Calculated properties

We ran r²SCAN on HfFe5 (P6/mmm) and found that its largest atomic moment is 2.63 μB, its magnetisation is 1.62 T, its size of the spin polarisation at Fermi level is 28 % and its lead of parallel spins over the best other order is 112 meV per magnetic atom.
We ran r2SCAN+rVV10 on Cs$_{2}$CrCl$_{4}$ (cesium tetrachlorochromate(II)) (Cmce, orthorhombic) (remark: the magnetic order is undecided) and found that its largest atomic moment is 3.45 μB, its magnetisation is 0.22 T and its lead of parallel spins over the best other order is 0.0 meV per magnetic atom.
We ran r2SCAN+U+rVV10 on K$_{2}$MnPdBr$_{6}$ (P2$_{1}$/c, monoclinic) and found that its largest atomic moment is 4.52 μB, its magnetisation is 0.00 T and its lead of parallel spins over the best other order is -11 meV per magnetic atom.
We ran r²SCAN on LiZr2Tc (P4/mmm) and found that its largest atomic moment is 0.13 μB, its magnetisation is 0.10 T, its size of the spin polarisation at Fermi level is 17 % and its lead of parallel spins over the best other order is 5.8 meV per magnetic atom.
When Cr3MoSe6 (R-3) is calculated with r²SCAN, the largest atomic moment is 2.99 μB.
We ran r2SCAN+U on Fe$_{3}$AsO$_{6}$ (P1, triclinic) and found that its largest atomic moment is 3.90 μB, its magnetisation is 0.34 T and its lead of parallel spins over the best other order is -58 meV per magnetic atom.
When TlMnTe$_{2}$ (R3m, rhombohedral) is calculated with r²SCAN, the largest atomic moment is 4.16 μB, the magnetisation is 0.40 T, the size of the spin polarisation at Fermi level is 87 % and the lead of parallel spins over the best other order is 62 meV per magnetic atom.
We ran r²SCAN on Rb2NaSnF6 (Fm-3m) and found that its largest atomic moment is 0.17 μB, its magnetisation is 0.00 T and its lead of parallel spins over the best other order is -25.5 meV per magnetic atom.